First-principles data

Formula & Case & Functional & Remark & Passivation reaction energy (negative if exothermic) exchanging atoms with F2 molecules and O2 molecules (Fermi level at mid-gap of Ge) [eV] \\
\hline
O dangling bond (backed by one Ge) with F in place of the O near the interface of GeO2 on Ge(001) (model 2) & 4.3 Å into the a-GeO$_{2}$ from interface 2 & HSE06 & one site in one model; not checked against measurements & -2.23 \\